compound & space group & method & remark & B/G & P-wave velocity VP [km s⁻¹] & S-wave velocity VS [km s⁻¹] & mean sound velocity vm [km s⁻¹] & TD [K] & minimum lattice thermal conductivity [W/(m K)] \\
\hline
Au2S4Sr & No. 88 & r2SCAN & - & 2.83 & 3.68 & 1.80 & 2.03 & 213 & 0.51 \\
BiCa4OSb & No. 107 & r2SCAN+rVV10 & - & 1.45 & 4.53 & 2.72 & 3.01 & 303 & 0.64 \\
AuBaCaSr2 & No. 123 & r2SCAN & metallic, and in good metals electrons carry most of the heat & 1.87 & 2.95 & 1.65 & 1.83 & 152 & 0.27 \\
AuN2Ni6Zn & No. 225 & r2SCAN & metallic, and in good metals electrons carry most of the heat & 3.43 & 5.57 & 2.55 & 2.87 & 389 & 1.2 \\
As4Cr3Ni & No. 10 & r2SCAN & metallic, and in good metals electrons carry most of the heat & 1.69 & 5.37 & 3.09 & 3.43 & 404 & 1.0 \\
Ti3Mn & P4/mmm & r2SCAN & metallic, and in good metals electrons carry most of the heat & 2.75 & 6.02 & 2.98 & 3.35 & 401 & 1.1 \\
Ge2Sc7Te2 & No. 44 & r2SCAN & metallic, and in good metals electrons carry most of the heat & 1.79 & 5.30 & 3.00 & 3.34 & 352 & 0.79 \\
B2FeInO6 & No. 148 & r2SCAN+U & - & 2.09 & 7.85 & 4.24 & 4.74 & 660 & 2.0 \\
Au3Cu4 & No. 71 & r2SCAN & metallic, and in good metals electrons carry most of the heat & 4.07 & 3.85 & 1.66 & 1.87 & 231 & 0.68 \\
Co2SiZn3 & No. 227 & r2SCAN & metallic, and in good metals electrons carry most of the heat & 1.81 & 5.89 & 3.32 & 3.70 & 478 & 1.3 \\
ScZr3C2S2 & P3m1 & r2SCAN & metallic, and in good metals electrons carry most of the heat & 1.38 & 7.64 & 4.64 & 5.13 & 613 & 1.5 \\
AgAu2MgZn & No. 11 & r2SCAN & metallic, and in good metals electrons carry most of the heat & 4.80 & 3.35 & 1.35 & 1.53 & 178 & 0.51 \\
La3P2Se & Immm & r2SCAN+rVV10 & metallic, and in good metals electrons carry most of the heat & 1.69 & 5.02 & 2.88 & 3.20 & 315 & 0.65 \\
FO3SeY & No. 14 & r2SCAN & - & 1.54 & 5.21 & 3.07 & 3.40 & 425 & 1.1 \\
Nb6PtTa5 & No. 71 & r2SCAN & metallic, and in good metals electrons carry most of the heat & 3.79 & 4.54 & 2.01 & 2.26 & 259 & 0.70 \\
BiCoIrO6 & No. 102 & r2SCAN+U & - & 2.24 & 5.53 & 2.93 & 3.27 & 428 & 1.2 \\
As4Ba5Sr & No. 71 & r2SCAN+rVV10 & - & 2.70 & 3.14 & 1.56 & 1.76 & 152 & 0.29 \\
Sc5Pt4Zn & P4/mmm & r2SCAN & metallic, and in good metals electrons carry most of the heat & 2.68 & 4.45 & 2.22 & 2.49 & 284 & 0.73 \\
PtSiSm & No. 109 & r2SCAN & metallic, and in good metals electrons carry most of the heat & 2.90 & 4.33 & 2.11 & 2.37 & 256 & 0.63 \\
Sr6Bi2O11 & P1 & r2SCAN & - & 2.08 & 4.90 & 2.65 & 2.96 & 347 & 0.88 \\
Ba2O6PdTi & No. 225 & r2SCAN & - & 1.68 & 6.70 & 3.86 & 4.28 & 545 & 1.5 \\
Ag3LaY2 & No. 123 & r2SCAN & metallic, and in good metals electrons carry most of the heat & 2.76 & 3.71 & 1.84 & 2.06 & 210 & 0.48 \\
BO9WY3 & No. 173 & r2SCAN & - & 1.93 & 5.93 & 3.28 & 3.66 & 478 & 1.3 \\
C3K2LiN3S3 & No. 33 & r2SCAN & - & 2.02 & 4.03 & 2.20 & 2.46 & 268 & 0.63 \\